Relaxed structures from a DFT study of a neutral Te atom on Si's site in H-covered Si(001)-2×1, strained by −3.0% in its plane

They can include metastable forms and reference structures, such as a clean host or a free molecule. Learned potentials proposed many of the starting structures, and made any amorphous part.

A slab (H48Si223Te), relaxed in r2SCAN+rVV10 with the first 64 atoms held:
272
Lattice="14.9135 0 0 0 14.9135 0 0 0 32.5" pbc="T T F"
H 1.111 1.864 6
H 2.618 1.864 6
H 4.839 1.864 6
H 6.346 1.864 6
H 8.568 1.864 6
H 10.074 1.864 6
H 12.296 1.864 6
H 13.803 1.864 6
H 1.111 5.593 6
H 2.618 5.593 6
H 4.839 5.593 6
H 6.346 5.593 6
H 8.568 5.593 6
H 10.074 5.593 6
H 12.296 5.593 6
H 13.803 5.593 6
H 1.111 9.321 6
H 2.618 9.321 6
H 4.839 9.321 6
H 6.346 9.321 6
H 8.568 9.321 6
H 10.074 9.321 6
H 12.296 9.321 6
H 13.803 9.321 6
H 1.111 13.049 6
H 2.618 13.049 6
H 4.839 13.049 6
H 6.346 13.049 6
H 8.568 13.049 6
H 10.074 13.049 6
H 12.296 13.049 6
H 13.803 13.049 6
Si 0 1.864 6.993
Si 3.728 1.864 6.993
Si 7.457 1.864 6.993
Si 11.185 1.864 6.993
Si 0 5.593 6.993
Si 3.728 5.593 6.993
Si 7.457 5.593 6.993
Si 11.185 5.593 6.993
Si 0 9.321 6.993
Si 3.728 9.321 6.993
Si 7.457 9.321 6.993
Si 11.185 9.321 6.993
Si 0 13.049 6.993
Si 3.728 13.049 6.993
Si 7.457 13.049 6.993
Si 11.185 13.049 6.993
Si 0 0 8.38
Si 3.728 0 8.38
Si 7.457 0 8.38
Si 11.185 0 8.38
Si 0 3.728 8.38
Si 3.728 3.728 8.38
Si 7.457 3.728 8.38
Si 11.185 3.728 8.38
Si 0 7.457 8.38
Si 3.728 7.457 8.38
Si 7.457 7.457 8.38
Si 11.185 7.457 8.38
Si 0 11.185 8.38
Si 3.728 11.185 8.38
Si 7.457 11.185 8.38
Si 11.185 11.185 8.38
Si 1.864 0 9.765
Si 5.593 0 9.771
Si 9.321 0 9.765
Si 13.049 0 9.771
Si 1.864 3.728 9.765
Si 5.593 3.728 9.771
Si 9.321 3.728 9.765
Si 13.049 3.729 9.77
Si 1.864 7.456 9.765
Si 5.593 7.456 9.771
Si 9.321 7.457 9.765
Si 13.049 7.457 9.771
Si 1.864 11.185 9.765
Si 5.593 11.185 9.771
Si 9.321 11.185 9.765
Si 13.049 11.186 9.771
Si 1.864 1.864 11.15
Si 5.593 1.864 11.162
Si 9.321 1.864 11.15
Si 13.049 1.865 11.161
Si 1.864 5.592 11.15
Si 5.593 5.592 11.162
Si 9.321 5.592 11.15
Si 13.049 5.593 11.162
Si 1.865 9.321 11.15
Si 5.593 9.32 11.162
Si 9.321 9.321 11.15
Si 13.049 9.321 11.162
Si 1.865 13.05 11.152
Si 5.593 13.049 11.163
Si 9.321 13.049 11.151
Si 13.05 13.05 11.163
Si 0.006 1.865 12.543
Si 3.722 1.865 12.545
Si 7.463 1.864 12.545
Si 11.178 1.865 12.545
Si 0.007 5.592 12.545
Si 3.722 5.592 12.545
Si 7.464 5.592 12.545
Si 11.178 5.592 12.545
Si 0.007 9.32 12.544
Si 3.722 9.32 12.545
Si 7.464 9.32 12.545
Si 11.178 9.321 12.545
Si 3.722 13.049 12.547
Si 7.464 13.049 12.546
Si 11.178 13.05 12.546
Si 0.007 13.05 12.547
Si 0.011 0.004 13.934
Si 3.719 0.001 13.935
Si 7.468 0.001 13.935
Si 11.173 0.002 13.935
Si 0.012 3.728 13.935
Si 3.717 3.728 13.935
Si 7.468 3.728 13.935
Si 11.173 3.728 13.935
Si 0.012 7.456 13.934
Si 3.717 7.456 13.935
Si 7.468 7.456 13.935
Si 11.173 7.456 13.935
Si 0.011 11.184 13.933
Si 3.717 11.184 13.935
Si 7.468 11.184 13.934
Si 11.173 11.184 13.935
Si 1.865 0.005 15.344
Si 5.594 0.002 15.304
Si 9.32 0.002 15.347
Si 13.049 0.001 15.302
Si 1.864 3.729 15.347
Si 5.593 3.728 15.303
Si 9.321 3.728 15.347
Si 13.049 3.727 15.302
Si 1.864 7.456 15.346
Si 5.593 7.456 15.302
Si 9.321 7.456 15.346
Si 13.049 7.455 15.301
Si 1.863 11.184 15.345
Si 5.593 11.184 15.302
Si 9.32 11.184 15.346
Si 13.049 11.183 15.301
Si 1.87 1.867 16.748
Si 5.596 1.867 16.687
Si 9.321 1.865 16.747
Si 13.05 1.865 16.685
Si 1.865 5.593 16.745
Si 5.593 5.592 16.684
Si 9.321 5.592 16.745
Si 13.05 5.591 16.683
Si 1.863 9.319 16.745
Si 5.593 9.319 16.684
Si 9.319 9.319 16.745
Si 13.048 9.318 16.683
Si 5.593 13.05 16.681
Si 9.319 13.049 16.742
Si 13.048 13.048 16.679
Si 1.86 13.052 16.735
Si 3.766 1.872 18.111
Si 7.428 1.868 18.111
Si 11.216 1.862 18.107
Si 14.885 1.86 18.103
Si 3.761 5.596 18.105
Si 7.425 5.592 18.105
Si 11.217 5.589 18.103
Si 14.882 5.59 18.103
Si 3.758 9.324 18.102
Si 7.425 9.32 18.106
Si 11.215 9.317 18.103
Si 14.88 9.317 18.104
Si 7.426 13.049 18.102
Si 11.216 13.045 18.098
Si 14.881 13.047 18.098
Si 3.753 13.056 18.091
Si 3.774 0.001 19.488
Si 7.412 -0.001 19.493
Si 3.787 3.739 19.504
Si 7.417 3.734 19.504
Si 11.234 3.728 19.497
Si 14.877 3.725 19.49
Si 3.775 7.46 19.494
Si 7.409 7.453 19.496
Si 11.228 7.451 19.493
Si 14.865 7.452 19.495
Si 3.765 11.196 19.479
Si 7.407 11.185 19.492
Si 11.223 11.182 19.49
Si 14.864 11.184 19.488
Si 11.233 14.906 19.489
Si 14.869 14.908 19.491
Si 1.866 0 20.791
Si 1.871 3.73 20.797
Si 9.327 3.724 20.808
Si 1.863 7.458 20.794
Si 9.32 7.457 20.797
Si 1.86 11.188 20.787
Si 9.316 11.168 20.794
Si 9.325 14.903 20.789
Si 5.59 0.004 20.963
Si 5.607 3.745 20.99
Si 13.058 3.712 20.963
Si 13.044 7.448 20.97
Si 5.591 7.48 20.972
Si 5.577 11.198 20.952
Si 13.044 11.184 20.961
Si 13.051 14.9 20.965
Si 1.857 9.325 22.147
Si 1.861 13.05 22.149
Si 9.313 13.036 22.147
Si 9.333 1.85 22.152
Si 1.871 1.863 22.151
Si 1.872 5.595 22.154
Si 9.339 5.599 22.17
Si 9.271 9.308 22.166
Si 13.057 1.849 22.383
Si 5.598 1.864 22.386
Si 5.59 5.629 22.411
Si 13.064 5.575 22.381
Si 5.599 9.348 22.377
Si 13.044 9.319 22.379
Si 13.043 13.039 22.391
Si 5.59 13.053 22.38
Si 3.635 9.327 23.647
Si 11.073 9.347 23.641
Si 7.558 1.842 23.652
Si 11.106 1.841 23.665
Si 0.1 1.861 23.661
Si 3.641 1.863 23.665
Si 7.564 5.493 23.675
Si 11.114 5.532 23.673
Si 0.101 5.59 23.667
Si 3.632 5.599 23.683
Si 7.521 9.247 23.679
Si 0.085 9.325 23.66
Si 0.091 13.049 23.662
Si 3.634 13.049 23.659
Si 7.544 13.028 23.66
Si 11.08 13.032 23.662
Si 0.671 3.723 24.931
Si 3.065 3.724 24.935
Si 10.717 7.447 24.913
Si 0.662 7.463 24.927
Si 3.055 7.475 24.929
Si 8.086 11.142 24.898
Si 0.666 11.186 24.928
Si 3.059 11.184 24.922
Si 10.478 11.18 24.935
Si 0.67 14.911 24.928
Si 3.062 14.911 24.928
Si 8.12 14.892 24.918
Si 10.511 14.894 24.927
Si 8.151 3.657 24.982
Si 10.528 3.68 24.965
Te 8.179 7.219 25.494
H 0.087 0.002 26.302
H 7.506 3.587 26.323
H 0.087 3.724 26.304
H 3.644 3.721 26.31
H 11.132 3.686 26.327
H 8.895 5.665 26.261
H 11.298 7.448 26.285
H 0.076 7.462 26.3
H 3.635 7.481 26.305
H 0.083 11.185 26.301
H 3.641 11.18 26.296
H 7.523 11.167 26.283
H 11.068 11.167 26.306
H 3.644 14.909 26.302
H 7.537 14.91 26.293
H 11.094 14.893 26.301

A slab (H48Si223Te), relaxed in r2SCAN+rVV10 with the first 64 atoms held:
272
Lattice="14.9135 0 0 0 14.9135 0 0 0 32.5" pbc="T T F"
H 1.111 1.864 6
H 2.618 1.864 6
H 4.839 1.864 6
H 6.346 1.864 6
H 8.568 1.864 6
H 10.074 1.864 6
H 12.296 1.864 6
H 13.803 1.864 6
H 1.111 5.593 6
H 2.618 5.593 6
H 4.839 5.593 6
H 6.346 5.593 6
H 8.568 5.593 6
H 10.074 5.593 6
H 12.296 5.593 6
H 13.803 5.593 6
H 1.111 9.321 6
H 2.618 9.321 6
H 4.839 9.321 6
H 6.346 9.321 6
H 8.568 9.321 6
H 10.074 9.321 6
H 12.296 9.321 6
H 13.803 9.321 6
H 1.111 13.049 6
H 2.618 13.049 6
H 4.839 13.049 6
H 6.346 13.049 6
H 8.568 13.049 6
H 10.074 13.049 6
H 12.296 13.049 6
H 13.803 13.049 6
Si 0 1.864 6.993
Si 3.728 1.864 6.993
Si 7.457 1.864 6.993
Si 11.185 1.864 6.993
Si 0 5.593 6.993
Si 3.728 5.593 6.993
Si 7.457 5.593 6.993
Si 11.185 5.593 6.993
Si 0 9.321 6.993
Si 3.728 9.321 6.993
Si 7.457 9.321 6.993
Si 11.185 9.321 6.993
Si 0 13.049 6.993
Si 3.728 13.049 6.993
Si 7.457 13.049 6.993
Si 11.185 13.049 6.993
Si 0 0 8.38
Si 3.728 0 8.38
Si 7.457 0 8.38
Si 11.185 0 8.38
Si 0 3.728 8.38
Si 3.728 3.728 8.38
Si 7.457 3.728 8.38
Si 11.185 3.728 8.38
Si 0 7.457 8.38
Si 3.728 7.457 8.38
Si 7.457 7.457 8.38
Si 11.185 7.457 8.38
Si 0 11.185 8.38
Si 3.728 11.185 8.38
Si 7.457 11.185 8.38
Si 11.185 11.185 8.38
Si 1.864 -0.001 9.767
Si 5.593 0 9.77
Si 9.321 0 9.765
Si 13.049 0.002 9.769
Si 1.864 3.728 9.766
Si 5.593 3.729 9.77
Si 9.321 3.728 9.765
Si 13.049 3.728 9.771
Si 1.864 7.457 9.766
Si 5.593 7.457 9.77
Si 9.321 7.457 9.765
Si 13.049 7.457 9.771
Si 1.864 11.185 9.766
Si 5.593 11.184 9.77
Si 9.321 11.185 9.765
Si 13.049 11.183 9.769
Si 1.865 1.864 11.153
Si 5.595 1.865 11.161
Si 9.322 1.865 11.151
Si 13.05 1.865 11.163
Si 1.864 5.593 11.152
Si 5.593 5.593 11.161
Si 9.321 5.592 11.151
Si 13.048 5.593 11.161
Si 1.864 9.321 11.153
Si 5.595 9.32 11.161
Si 9.322 9.321 11.151
Si 13.05 9.321 11.163
Si 1.863 13.049 11.154
Si 5.593 13.049 11.16
Si 9.32 13.049 11.15
Si 13.044 13.05 11.154
Si 0.006 1.865 12.548
Si 3.725 1.864 12.544
Si 7.465 1.865 12.546
Si 11.179 1.864 12.546
Si 0.004 5.592 12.545
Si 3.724 5.593 12.545
Si 7.464 5.593 12.545
Si 11.179 5.592 12.546
Si 0.006 9.321 12.548
Si 3.725 9.321 12.544
Si 7.465 9.32 12.546
Si 11.179 9.321 12.546
Si 3.725 13.049 12.545
Si 7.464 13.049 12.545
Si 11.178 13.049 12.543
Si 14.909 13.049 12.539
Si 3.724 0 13.934
Si 7.47 0 13.934
Si 11.174 -0.001 13.934
Si 0.008 3.73 13.938
Si 3.721 3.728 13.934
Si 7.469 3.729 13.936
Si 11.174 3.728 13.935
Si 0.008 7.455 13.937
Si 3.72 7.457 13.934
Si 7.469 7.456 13.936
Si 11.174 7.457 13.935
Si 0.003 11.19 13.931
Si 3.724 11.184 13.934
Si 7.47 11.185 13.935
Si 11.174 11.187 13.934
Si 0.003 14.909 13.931
Si 5.6 0 15.307
Si 9.323 -0.001 15.346
Si 13.044 0.004 15.308
Si 1.866 3.729 15.34
Si 5.595 3.728 15.305
Si 9.322 3.729 15.347
Si 13.045 3.73 15.309
Si 1.865 7.456 15.341
Si 5.595 7.457 15.305
Si 9.322 7.456 15.347
Si 13.045 7.454 15.308
Si 1.862 11.195 15.328
Si 5.6 11.185 15.308
Si 9.323 11.187 15.347
Si 13.044 11.18 15.308
Si 1.862 14.904 15.328
Si 1.852 1.852 16.717
Si 5.597 1.865 16.688
Si 9.322 1.863 16.743
Si 13.035 1.869 16.694
Si 1.871 5.592 16.74
Si 5.593 5.593 16.686
Si 9.323 5.592 16.746
Si 13.042 5.592 16.695
Si 1.851 9.334 16.717
Si 5.596 9.32 16.688
Si 9.322 9.323 16.743
Si 13.035 9.314 16.694
Si 1.889 13.049 16.736
Si 5.608 13.05 16.692
Si 9.327 13.05 16.747
Si 13.057 13.049 16.683
Si 3.74 1.846 18.074
Si 7.435 1.864 18.11
Si 11.2 1.877 18.125
Si 14.882 1.86 18.091
Si 3.761 5.593 18.107
Si 7.429 5.592 18.105
Si 11.207 5.593 18.123
Si 14.887 5.592 18.097
Si 3.739 9.343 18.073
Si 7.435 9.321 18.11
Si 11.2 9.307 18.125
Si 14.881 9.322 18.092
Si 7.44 13.05 18.119
Si 11.224 13.049 18.103
Si 14.906 13.048 18.083
Si 3.78 13.052 18.114
Si 3.8 0.008 19.5
Si 7.431 0.006 19.508
Si 11.244 -0.001 19.494
Si 3.747 3.699 19.461
Si 7.417 3.732 19.495
Si 11.198 3.742 19.532
Si 14.86 3.723 19.479
Si 11.195 7.443 19.534
Si 3.743 7.489 19.458
Si 7.416 7.452 19.494
Si 14.859 7.459 19.481
Si 3.799 11.181 19.498
Si 7.43 11.179 19.507
Si 11.244 11.185 19.494
Si 14.897 11.19 19.474
Si 14.896 14.906 19.473
Si 1.885 -0.001 20.788
Si 9.344 0.003 20.81
Si 1.852 3.722 20.782
Si 1.852 7.463 20.783
Si 1.886 11.186 20.789
Si 9.343 11.179 20.808
Si 5.565 3.684 20.907
Si 9.285 3.748 20.867
Si 9.282 7.432 20.869
Si 5.563 7.508 20.902
Si 13.082 11.197 20.941
Si 13.083 14.899 20.941
Si 5.618 0.016 20.99
Si 13.047 3.725 20.96
Si 13.045 7.459 20.962
Si 5.617 11.175 20.988
Si 1.893 1.863 22.147
Si 1.808 5.592 22.128
Si 1.892 9.323 22.147
Si 1.888 13.05 22.149
Si 9.366 1.861 22.186
Si 5.422 5.6 22.163
Si 9.361 9.32 22.185
Si 9.345 13.047 22.163
Si 9.281 5.587 22.297
Si 13.101 1.844 22.351
Si 5.633 1.889 22.418
Si 13.016 5.591 22.374
Si 5.628 9.301 22.416
Si 13.098 9.34 22.352
Si 13.081 13.048 22.374
Si 5.614 13.051 22.393
Si 3.592 5.595 23.6
Si 11.176 1.834 23.653
Si 0.123 1.86 23.655
Si 3.658 1.869 23.669
Si 7.611 1.859 23.708
Si 0.054 5.593 23.661
Si 11.113 5.588 23.738
Si 0.121 9.327 23.654
Si 3.656 9.317 23.671
Si 7.604 9.326 23.705
Si 11.171 9.345 23.653
Si 0.118 13.05 23.659
Si 7.573 13.048 23.671
Si 11.131 13.045 23.658
Si 3.656 13.05 23.667
Te 7.288 5.582 24.166
Si 0.688 0 24.927
Si 3.081 0.002 24.931
Si 0.668 3.733 24.917
Si 3.064 3.746 24.903
Si 3.06 7.44 24.904
Si 0.664 7.454 24.916
Si 0.688 11.187 24.927
Si 3.08 11.185 24.931
Si 8.169 11.201 24.944
Si 10.562 11.189 24.933
Si 8.175 14.895 24.942
Si 10.567 14.903 24.932
Si 10.735 3.663 24.997
Si 10.724 7.513 24.991
Si 8.422 3.447 25.196
Si 8.406 7.725 25.184
H 0.102 0.003 26.3
H 3.66 0.001 26.307
H 0.095 3.719 26.295
H 11.406 3.666 26.329
H 3.655 3.785 26.273
H 3.649 7.399 26.275
H 0.089 7.467 26.294
H 11.386 7.511 26.328
H 0.102 11.185 26.3
H 3.66 11.186 26.307
H 7.595 11.197 26.322
H 11.15 11.188 26.305
H 7.602 14.899 26.321
H 11.154 14.904 26.304
H 7.842 3.399 26.567
H 7.826 7.765 26.555

A slab (H48Si223Te), relaxed in r2SCAN+rVV10 with the first 64 atoms held:
272
Lattice="14.9135 0 0 0 14.9135 0 0 0 32.5" pbc="T T F"
H 1.111 1.864 6
H 2.618 1.864 6
H 4.839 1.864 6
H 6.346 1.864 6
H 8.568 1.864 6
H 10.074 1.864 6
H 12.296 1.864 6
H 13.803 1.864 6
H 1.111 5.593 6
H 2.618 5.593 6
H 4.839 5.593 6
H 6.346 5.593 6
H 8.568 5.593 6
H 10.074 5.593 6
H 12.296 5.593 6
H 13.803 5.593 6
H 1.111 9.321 6
H 2.618 9.321 6
H 4.839 9.321 6
H 6.346 9.321 6
H 8.568 9.321 6
H 10.074 9.321 6
H 12.296 9.321 6
H 13.803 9.321 6
H 1.111 13.049 6
H 2.618 13.049 6
H 4.839 13.049 6
H 6.346 13.049 6
H 8.568 13.049 6
H 10.074 13.049 6
H 12.296 13.049 6
H 13.803 13.049 6
Si 0 1.864 6.993
Si 3.728 1.864 6.993
Si 7.457 1.864 6.993
Si 11.185 1.864 6.993
Si 0 5.593 6.993
Si 3.728 5.593 6.993
Si 7.457 5.593 6.993
Si 11.185 5.593 6.993
Si 0 9.321 6.993
Si 3.728 9.321 6.993
Si 7.457 9.321 6.993
Si 11.185 9.321 6.993
Si 0 13.049 6.993
Si 3.728 13.049 6.993
Si 7.457 13.049 6.993
Si 11.185 13.049 6.993
Si 0 0 8.38
Si 3.728 0 8.38
Si 7.457 0 8.38
Si 11.185 0 8.38
Si 0 3.728 8.38
Si 3.728 3.728 8.38
Si 7.457 3.728 8.38
Si 11.185 3.728 8.38
Si 0 7.457 8.38
Si 3.728 7.457 8.38
Si 7.457 7.457 8.38
Si 11.185 7.457 8.38
Si 0 11.185 8.38
Si 3.728 11.185 8.38
Si 7.457 11.185 8.38
Si 11.185 11.185 8.38
Si 1.864 -0.001 9.766
Si 5.593 0 9.77
Si 9.321 0 9.766
Si 13.049 0.002 9.767
Si 1.864 3.728 9.766
Si 5.593 3.728 9.77
Si 9.321 3.728 9.766
Si 13.049 3.728 9.77
Si 1.864 7.457 9.766
Si 5.593 7.457 9.77
Si 9.321 7.457 9.766
Si 13.049 7.457 9.77
Si 1.864 11.185 9.766
Si 5.593 11.185 9.77
Si 9.321 11.186 9.766
Si 13.049 11.184 9.767
Si 1.864 1.863 11.153
Si 5.593 1.864 11.161
Si 9.322 1.864 11.153
Si 13.05 1.863 11.16
Si 1.863 5.593 11.152
Si 5.593 5.592 11.161
Si 9.322 5.592 11.152
Si 13.049 5.592 11.158
Si 1.863 9.321 11.153
Si 5.593 9.32 11.161
Si 9.321 9.321 11.153
Si 13.049 9.322 11.16
Si 1.864 13.049 11.154
Si 5.593 13.049 11.16
Si 9.321 13.05 11.154
Si 13.049 13.05 11.15
Si 0.005 1.864 12.546
Si 3.724 1.862 12.547
Si 7.462 1.865 12.546
Si 11.182 1.861 12.546
Si 0.003 5.594 12.545
Si 3.722 5.592 12.545
Si 7.463 5.593 12.545
Si 11.182 5.591 12.545
Si 0.003 9.324 12.546
Si 3.724 9.32 12.546
Si 7.462 9.322 12.547
Si 11.18 9.321 12.547
Si 3.725 13.048 12.547
Si 11.186 13.048 12.539
Si -0.001 13.052 12.539
Si 7.461 13.051 12.547
Si 3.721 -0.001 13.937
Si 7.465 0.002 13.937
Si 0.007 3.729 13.934
Si 3.719 3.728 13.935
Si 7.468 3.73 13.935
Si 11.179 3.726 13.934
Si 0.006 7.458 13.934
Si 3.718 7.455 13.935
Si 7.467 7.457 13.934
Si 11.178 7.455 13.935
Si 0.003 11.192 13.931
Si 3.721 11.183 13.937
Si 7.465 11.186 13.937
Si 11.181 11.188 13.933
Si 0.005 14.911 13.934
Si 11.181 14.908 13.932
Si 5.593 0.001 15.314
Si 13.049 0.002 15.311
Si 1.862 3.728 15.338
Si 5.593 3.728 15.305
Si 9.325 3.725 15.339
Si 13.05 3.729 15.309
Si 1.861 7.46 15.337
Si 5.593 7.457 15.305
Si 9.324 7.456 15.339
Si 13.049 7.455 15.309
Si 1.858 11.195 15.331
Si 5.593 11.184 15.313
Si 9.325 11.192 15.335
Si 13.049 11.181 15.311
Si 1.861 14.907 15.335
Si 9.326 14.905 15.335
Si 1.855 1.859 16.725
Si 5.594 1.869 16.695
Si 9.333 1.854 16.726
Si 13.049 1.868 16.696
Si 1.859 5.595 16.733
Si 5.593 5.592 16.688
Si 9.327 5.589 16.735
Si 13.049 5.592 16.693
Si 1.85 9.333 16.721
Si 5.593 9.315 16.695
Si 9.332 9.326 16.724
Si 13.048 9.315 16.696
Si 1.871 13.05 16.741
Si 5.594 13.049 16.699
Si 9.316 13.048 16.741
Si 13.05 13.048 16.689
Si 7.446 1.843 18.093
Si 3.743 1.856 18.094
Si 11.21 1.869 18.112
Si 14.891 1.866 18.11
Si 3.75 5.598 18.097
Si 7.436 5.586 18.099
Si 11.21 5.592 18.111
Si 14.889 5.59 18.109
Si 3.737 9.344 18.086
Si 7.445 9.328 18.094
Si 11.208 9.315 18.112
Si 14.889 9.314 18.109
Si 7.429 13.044 18.119
Si 14.892 13.045 18.099
Si 3.758 13.055 18.119
Si 11.209 13.05 18.101
Si 3.777 0.011 19.508
Si 7.417 -0.001 19.508
Si 11.226 -0.001 19.492
Si 3.727 3.727 19.469
Si 7.464 3.714 19.467
Si 11.223 3.734 19.509
Si 14.877 3.731 19.506
Si 11.22 7.45 19.509
Si 14.875 7.449 19.506
Si 3.718 7.475 19.458
Si 7.461 7.459 19.469
Si 3.772 11.184 19.506
Si 7.412 11.173 19.507
Si 11.223 11.187 19.491
Si 14.876 11.183 19.491
Si 14.878 14.907 19.489
Si 1.866 0 20.806
Si 5.596 3.495 20.799
Si 1.862 3.732 20.833
Si 9.324 3.731 20.838
Si 9.322 7.445 20.84
Si 1.861 7.453 20.83
Si 5.584 7.701 20.782
Si 1.863 11.184 20.807
Si 9.322 11.18 20.807
Si 9.326 14.912 20.809
Si 13.05 11.192 20.949
Si 13.053 14.901 20.948
Si 5.598 0.004 20.984
Si 13.052 3.727 20.97
Si 13.048 7.454 20.97
Si 5.591 11.181 20.981
Si 1.865 1.859 22.177
Si 9.33 1.857 22.182
Si 1.855 5.593 22.206
Si 9.331 5.586 22.222
Si 1.861 9.324 22.178
Si 9.325 9.321 22.179
Si 1.865 13.049 22.165
Si 9.323 13.045 22.165
Si 5.602 1.845 22.443
Si 13.055 1.845 22.362
Si 13.051 5.59 22.39
Si 5.591 9.339 22.437
Si 13.05 9.334 22.363
Si 5.595 13.048 22.403
Si 13.051 13.046 22.378
Te 5.602 5.597 22.485
Si 0.075 1.849 23.665
Si 11.124 1.838 23.667
Si 3.626 1.858 23.702
Si 7.573 1.861 23.712
Si 0.072 5.594 23.702
Si 11.121 5.585 23.709
Si 0.07 9.339 23.666
Si 3.622 9.318 23.705
Si 7.563 9.316 23.703
Si 11.116 9.331 23.666
Si 3.635 13.046 23.677
Si 7.554 13.045 23.678
Si 11.102 13.04 23.666
Si 0.087 13.051 23.666
Si 3.431 5.591 23.919
Si 7.764 5.579 23.948
Si 0.654 11.194 24.941
Si 10.531 11.184 24.942
Si 0.656 14.908 24.941
Si 10.538 14.897 24.942
Si 0.595 3.701 24.962
Si 10.615 3.688 24.969
Si 0.589 7.486 24.963
Si 10.598 7.481 24.966
Si 3.045 11.194 24.951
Si 8.139 11.191 24.95
Si 3.048 14.898 24.951
Si 8.147 14.895 24.953
Si 2.98 3.64 25.055
Si 8.232 3.631 25.076
Si 2.975 7.537 25.058
Si 8.215 7.539 25.064
H 0.069 0 26.314
H 11.241 3.679 26.324
H 14.893 3.698 26.322
H 11.217 7.49 26.325
H 14.885 7.492 26.322
H 0.067 11.193 26.313
H 3.623 11.192 26.327
H 7.562 11.19 26.327
H 11.117 11.18 26.315
H 3.627 14.901 26.327
H 7.571 14.898 26.33
H 11.127 14.897 26.314
H 3.546 3.625 26.434
H 3.54 7.554 26.437
H 7.654 7.568 26.445
H 7.67 3.605 26.457
